Computed values

crystal	case	theory	remark	result
near-interfacial H_i defect in an a-La2O3/a-SiO2 stack	1.6 Å into the amorphous La2O3 from interface 1, bonded to 1 La + 1 O at charge +1, bonded to 3 La at charge -1	DFT-r2SCAN	one site in one model; not converged with the cell's size; its depth differs with its charge; the same calculation in HSE06 missed its lab check	thermodynamic transition level ε(+1/-1) relative to the valence band maximum of amorphous La2O3 2.54 eV
O vacancy in the vicinity of the a-HfO2/a-La2O3 interface	4.1 Å into the amorphous HfO2 from interface 2, at a site bonded to 3 Hf	DFT-r2SCAN	one site in one model; a nearby site is lower; a lower state of another sort isn't counted; a lower structure may be missing; the same calculation in HSE06 missed its lab check	thermodynamic transition level ε(+2/+1) relative to the valence band maximum of amorphous La2O3 2.17 eV